amorphous SiO2 with 4.1 OH per nm², reaction O-H* + MoF6 → O-MoF5* + HF at a full inhibitor layer of butylphosphonic acid (bound by BuPO3H2 + OH* → PC4H10O3* + H2O; 3.4 per nm²), 1.45 nm² cell, gas at 10 Pa
functional: transition-state theory on r2SCAN+rVV10
remark: not checked against measurements; one patch of a glass that a learned potential made; the slab has a lower form; with estimated vibrations
log10 of the net turnover frequency in s⁻¹ at 250 °C, neglecting competing reactions: -17.5
log10 of the net turnover frequency in s⁻¹ at 400 °C, neglecting competing reactions: -13.4
log10 of the net turnover frequency in s⁻¹ at 550 °C, neglecting competing reactions: -10.8